DFT results

According to r2SCAN+rVV10, the (10-11) facet of Pd2Ni3 in R-3m (slab thickness = 6.8 Å) has a net spin moment of 0.63 μB/atom.
At the DFT (LDA) level, the (110) surface of Ni7Cu3 in C2/m (10.1 Å film) shows a net spin moment of 0.35 μB/atom.
At the DFT-r2SCAN level, a film, in (001) orientation, of CoNi (~8 Å slab cut parallel to the {10-11} planes of the hexagonal parent structure) shows a net spin moment of 1.28 μB/atom.
According to DFT-PBEsol, the (11-20) surface of TlMnSbI6 in P312 (3.8 Å film) has a net spin moment of 0.56 μB/atom.
At the DFT-r2SCAN level, the (0001) surface of Co3PtNi3 in P63/m (6.1 Å film) shows a net spin moment of 1.22 μB/atom.
According to DFT-PBEsol, CoPt4 in I4/m has a net spin moment of 0.57 μB/atom.
At the optPBE-vdW level, the (101) facet of NaFeP in P4/nmm (slab thickness = 16.4 Å) shows a net spin moment of 0.09 μB/atom.
At the DFT-HSE06 level, the (11-20) surface of GdZnPO in R-3m (5.8 Å film) shows a net spin moment of 1.75 μB/atom.
At the v2-sregTM level, Fe2Co3Ir7 in Cmmm shows a net spin moment of 0.83 μB/atom.
According to DFT-PBEsol, ErPdGa in Pnma has a net spin moment of 0.85 μB/atom.
According to TASK, the (010) facet of Hf2Co4Ga3 in C2/m (slab thickness = 6.4 Å) (remark: doubtful) has a net spin moment of 0.33 μB/atom.
At the DFT-r2SCAN level, a film, in (001) orientation, of Fe4Al3 (film thickness ~10 Å, {100}-oriented with respect to the parent cubic axes, Si in place of the outermost Al) shows a net spin moment of 1.43 μB/atom.